Simulation summary

CaZn2 (P63/mmc)
functional: r²SCAN
abs. cross section per particle volume (small sphere in water, 400–700 nm): 19 μm²/μm³
abs. cross section per particle volume (small sphere in water, 700–1350 nm): 3.9 μm²/μm³

Ti₄RhPt₃ (Pm)
functional: r²SCAN
abs. cross section per particle volume (small sphere in water, 400–700 nm): 9.8 μm²/μm³
abs. cross section per particle volume (small sphere in water, 700–1350 nm): 3.6 μm²/μm³

ytterbium dicarbide (YbC₂) (I4/mmm)
functional: r²SCAN
abs. cross section per particle volume (small sphere in water, 400–700 nm): 31 μm²/μm³
abs. cross section per particle volume (small sphere in water, 700–1350 nm): 13 μm²/μm³

Sc₂Co₂Sn (Cmmm)
functional: r²SCAN
abs. cross section per particle volume (small sphere in water, 400–700 nm): 14 μm²/μm³
abs. cross section per particle volume (small sphere in water, 700–1350 nm): 5.5 μm²/μm³

YRhIrGe₂ (I4̄m2)
functional: r²SCAN
abs. cross section per particle volume (small sphere in water, 400–700 nm): 18 μm²/μm³
abs. cross section per particle volume (small sphere in water, 700–1350 nm): 5.5 μm²/μm³

SrMg₂Ga (Cmcm)
functional: r²SCAN
abs. cross section per particle volume (small sphere in water, 400–700 nm): 15 μm²/μm³
abs. cross section per particle volume (small sphere in water, 700–1350 nm): 4.1 μm²/μm³

LiScPdIn (F-43m)
functional: r²SCAN
abs. cross section per particle volume (small sphere in water, 400–700 nm): 13 μm²/μm³
abs. cross section per particle volume (small sphere in water, 700–1350 nm): 8.1 μm²/μm³

CuAuZn₂ (Pmmn)
functional: r²SCAN
abs. cross section per particle volume (small sphere in water, 400–700 nm): 24 μm²/μm³
abs. cross section per particle volume (small sphere in water, 700–1350 nm): 1.3 μm²/μm³

Sr₂PdZn₆ (P3̄m1)
functional: r²SCAN
abs. cross section per particle volume (small sphere in water, 400–700 nm): 21 μm²/μm³
abs. cross section per particle volume (small sphere in water, 700–1350 nm): 3.5 μm²/μm³

Ti₂TaAg (P4/mmm)
functional: r²SCAN
abs. cross section per particle volume (small sphere in water, 400–700 nm): 16 μm²/μm³
abs. cross section per particle volume (small sphere in water, 700–1350 nm): 3.8 μm²/μm³

Nb12Ge3As (Pmmm)
functional: r²SCAN
abs. cross section per particle volume (small sphere in water, 400–700 nm): 11 μm²/μm³
abs. cross section per particle volume (small sphere in water, 700–1350 nm): 3.7 μm²/μm³

AuSnP₂ (C2/m)
functional: r²SCAN
abs. cross section per particle volume (small sphere in water, 400–700 nm): 16 μm²/μm³
abs. cross section per particle volume (small sphere in water, 700–1350 nm): 6.8 μm²/μm³

Sc5AgGa4 (P4/mmm)
functional: r²SCAN
abs. cross section per particle volume (small sphere in water, 400–700 nm): 15 μm²/μm³
abs. cross section per particle volume (small sphere in water, 700–1350 nm): 3.8 μm²/μm³

CaPt₂In₅ (Immm)
functional: r²SCAN
abs. cross section per particle volume (small sphere in water, 400–700 nm): 15 μm²/μm³
abs. cross section per particle volume (small sphere in water, 700–1350 nm): 4.1 μm²/μm³

Sr2CuAuP2 (P-6m2)
functional: r²SCAN
abs. cross section per particle volume (small sphere in water, 400–700 nm): 10 μm²/μm³
abs. cross section per particle volume (small sphere in water, 700–1350 nm): 1.4 μm²/μm³

Ba₂Zn₅Ge (Cmcm)
functional: r²SCAN
abs. cross section per particle volume (small sphere in water, 400–700 nm): 19 μm²/μm³
abs. cross section per particle volume (small sphere in water, 700–1350 nm): 5.0 μm²/μm³

Ra₅HO₄ (C2/m)
functional: r²SCAN
abs. cross section per particle volume (small sphere in water, 400–700 nm): 1.5 μm²/μm³
abs. cross section per particle volume (small sphere in water, 700–1350 nm): 25 μm²/μm³

SrPt₂In₅ (Immm)
functional: r²SCAN
abs. cross section per particle volume (small sphere in water, 400–700 nm): 17 μm²/μm³
abs. cross section per particle volume (small sphere in water, 700–1350 nm): 3.8 μm²/μm³

Ti₄MoSe₄ (I4/m)
functional: r²SCAN
abs. cross section per particle volume (small sphere in water, 400–700 nm): 18 μm²/μm³
abs. cross section per particle volume (small sphere in water, 700–1350 nm): 5.6 μm²/μm³

Cu₆TiNbS₈ (P4̄m2)
functional: r²SCAN
abs. cross section per particle volume (small sphere in water, 400–700 nm): 3.7 μm²/μm³
abs. cross section per particle volume (small sphere in water, 700–1350 nm): 1.4 μm²/μm³

Sc₂Pd (P6̄2m)
functional: r²SCAN
abs. cross section per particle volume (small sphere in water, 400–700 nm): 18 μm²/μm³
abs. cross section per particle volume (small sphere in water, 700–1350 nm): 7.5 μm²/μm³

Lu₃CdN (Pm3̄m)
functional: r²SCAN
abs. cross section per particle volume (small sphere in water, 400–700 nm): 13 μm²/μm³
abs. cross section per particle volume (small sphere in water, 700–1350 nm): 4.4 μm²/μm³

Y2RhPt3Si4 (P-4m2)
functional: r²SCAN
abs. cross section per particle volume (small sphere in water, 400–700 nm): 18 μm²/μm³
abs. cross section per particle volume (small sphere in water, 700–1350 nm): 7.5 μm²/μm³

Pt₅AgZn₄ (P4/mmm)
functional: r²SCAN
abs. cross section per particle volume (small sphere in water, 400–700 nm): 20 μm²/μm³
abs. cross section per particle volume (small sphere in water, 700–1350 nm): 5.5 μm²/μm³